Simulation summary

| compound | space group | case | method | result |
|---|---|---|---|---|
| WN16S15F48 | #8 | - | HSE06+D3 | volume 15.8 Å³/atom |
| Zr2Rh3Pd3 | #47 | compare: mixture | LDA against the same mixture relaxed again | formation energy with respect to competing phases (LDA) 38 meV/atom |